Q: What does HSE06 ΔSCF on r2SCAN+rVV10 geometries give for a surface Hf atom (bonded to 6 O; 0.9 Å below the adsorbate-free surface's top heavy atom) beside reacted BF3 (split into BF2 (on Hf and O) and F (on Hf)) on clean m-HfO2(001) (0.95 nm⁻² coverage) (remark: its lab check passed, but had no case like this; the surface is metastable, as it has a lower form; other products may be lower; less sure for a transition metal in a compound)?
A: The ΔE_B(Hf 4f7/2) relative to the substrate line is 0.16 eV.